[rev-vdW-DF2 on r²SCAN+rVV10 geometries] a-SiO2 (normal density, bond-switching model), one Kr atom, in the ring of 10 Si and 10 O forming one cell's limiting constriction, whose centre lies 2.59 Å from the nearest atom of the undistorted network, shortest contact 2.85 Å for Kr···O (remark: the same calculation in r2SCAN+rVV10 missed its lab check on average over such films; the glass is a bond-switching model): activation energy for permeation, from the gas phase to the top of the easiest path through the glass = 0.77 eV, Ea for diffusion (highest transition state on the easiest route through the glass vs. the most stable site) = 1.02 eV